With r2SCAN+rVV10, we obtain for zinc nickel fluoride (Zn3Ni2F14) [R-3, rhombohedral] a total magnetic moment per atom of 0.00 μB/atom.

Calculations on praseodymium bromide (Pr2Br5) [P21/m, monoclinic] with r2SCAN+rVV10 yield a V/N of 31.1 Å³ per atom.

Calculations on As1 S1 Sc1 Zn1(11-20) surface [R3m, rhombohedral] with r2SCAN+rVV10 yield an ionization potential (IP) of 4.94 eV.

Calculations on the (100) surface of K2Ba3Hf2O5ClF5 [P4mm] with band alignment (HSE06, as a correction to r2SCAN+rVV10) (remark: from the mean of two faces 0.6 eV apart; a learned potential puts a cut that couldn't be used 0.48 J/m² lower) yield a minimum band offset relative to CdTe (HSE06) of -0.31 eV, a HSE06 valence band offset (hole barrier) from CdTe at the most stable surface of -0.31 eV and a conduction-band discontinuity with respect to CdTe (HSE06 hybrid functional, lowest-energy surface) of 3.50 eV.